Task: estimate the HSE06 result for an Al atom (bonded to 5 O at 1.79 to 1.94 Å; 2.3 Å from the defect's centre; 5.5 Å into the amorphous Al2O3 from the other interface) at an O vacancy (charge 0; 4.2 Å into the amorphous Al2O3 from the interface) in a stack of amorphous Al2O3 on an amorphous In3GaZn2O8 substrate (remark: one small model of the interface).
Answer: ground-state IAO charge of Al 1.25 e

Q: What does optB86b-vdW on r2SCAN geometries give for vacancy-mediated migration of Sc in TiAl3 (I4/mmm, #139) (Al-site substitutional–vacancy pair, vacancy also on the Al site) (remark: not checked against measurements; an upper bound; activation energies built on it missed their lab check)?
A: The Em in the (001) plane is 1.68 eV, the Em (3D), upper bound is 2.26 eV and the peak energy of the highest impurity–vacancy exchange step, measured from the most strongly bound impurity–vacancy pair is 0.85 eV.

Task: estimate the r2SCAN result for antisite Se on the Zn sublattice (Se_Zn) in ZnSe (μ_tot(q = +1) = 1 μB, μ_tot(q = 0) = 0 μB) (remark: this method missed its lab check).
Answer: donor level (+/0) above Ev 0.30 eV and donor level (+/0) below Ec 1.57 eV

Q: What does PBEsol on r2SCAN+rVV10 geometries give for a polar Pca2_1 Hf0.5Zr0.5O2(001) slab between the (110) faces of two tungsten electrodes shorted together (8 cation planes thick, ordered alloy, bcc W strained to fit the film, abrupt single-domain model, polarization counted from cubic fluorite, with 1/2 H added for each outermost cation at its top interface, at the top electrode) (remark: the same calculation in r2SCAN+rVV10 missed its lab check; includes any change in the interface's bonding)?
A: The electron barrier change ΔΦn upon polarization switching (away from the electrode minus toward it) is -0.11 eV.

Task: estimate the HSE06 on r2SCAN geometries result for an O atom (bonded to 2 In and 2 Zn; 3.01 Å from the defect) at an O vacancy with one H 3.9 Å away (charge -1; as H on metal; the missing O was bonded to 2 In and 1 Ga; the metals nearest to the vacant site are In at 1.6 Å, In at 2.0 Å, In at 2.9 Å, In at 3.5 Å and Ga at 3.5 Å) in low-density amorphous InGaZnO4 (5.24 g/cm³) (remark: such values missed their lab check; a learned potential made the glass; metals trap two of the electrons, and in HSE06 such forms are almost never as stable as charge +1).
Answer: ¹⁷O quadrupole coupling constant (C_Q) 3.89 MHz

Task: estimate the r2SCAN with HSE06 band edges result for Sr on Si's site in ZrSiO4 (I41/amd) (remark: a further charge may be stable).
Answer: most positive thermodynamically stable charge state 0.00 e and lowest stable charge state -2 e

Q: What does r2SCAN+rVV10 give for an O atom (in C3H8O2V; bonded to C and V; accepting an H bond from O) of the adsorbed product of the step O-VO(OiPr)2* → O-VHO(OiPr)* + Me2C=O (earlier: VO(OiPr)3 binds at O-H and loses OiPr as iPrOH) on α-cristobalite SiO2(101) with 4.9 single silanols per nm² (coverage 0.61 per nm²) (remark: the product may have lower forms)?
A: The bonded O–C distance is 1.45 Å, the bonded O–V distance is 1.75 Å, the H···A distance as acceptor A in O–H···A is 1.80 Å and the vertical position with respect to the top non-H surface atom prior to adsorption is 1.5 Å.

Task: estimate the r2SCAN result for a recoiling Al atom in AlF3 (α-AlF3 structure, bonded to 6 F, 176-atom cell at 0 K, kicked along [-0.28 1 -0.72 -0.28], 24° from pointing at a bonded neighbour, on a line that passes 0.8 Å from the F atom 1.6 Å ahead, one trajectory after a recoil of 74 eV) (remark: not checked against measurements).
Answer: total formation energy of the relaxed residual defects 12.57 eV

Task: estimate the PBEsol result for Mo at the Σ27 (115)[1-10] symmetric tilt grain boundary in fcc Cu (one solute atom per 1.00 nm²) (remark: only its sign in r2SCAN was checked against measurements).
Answer: Rice-Wang embrittlement energy per solute atom, signed negative for embrittlers and positive for cohesion enhancers, solute at its lowest-energy site on either fracture surface 0.25 eV

Task: estimate the binary-encounter-Bethe (BEB) theory on G0W0 levels//ωB97X-D3(BJ) result for gaseous AsO (name: arsenic monoxide) (remark: not checked against measurements).
Answer: electron energy at the peak of the ionisation cross section 72 eV

Q: What does LDA + Kubo-Greenwood on PBEsol geometries give for randomly placed interstitial N atoms in IrAl (Pm-3m, #221) (6.1 per 100 host lattice sites, initially placed at the site picked by a machine-learned interatomic potential, static ions, orientationally averaged) (remark: not checked against measurements; spin-orbit coupling, which is left out, would probably raise it; the interstitials may not be on their most stable site; another site could change it twofold or more; many interstitials left their starting site)?
A: The residual electrical resistivity is 117 μΩ-cm and the specific residual resistivity of the defects ρ0/c is 19 μΩ cm per % of sites.

Q: What does r2SCAN give for the recoil ejection of SiF3 from the surface of H-terminated Si(110) (one H per surface Si) after addition of 2.4 HF per nm² (whole SiF3 group kicked along the outward surface normal, 1 Si–Si bond to the surface, group's Si atom 0.95 Å below the topmost atom, 1.25 nm² cell, 0 K) (remark: Bader's method divides the host's own bonds unreliably)?
A: The q_Bader of the kicked Si (before the kick) is 2.12 e and the average QTAIM charge of the Si atoms directly bonded to it before the impulse is 0.78 e.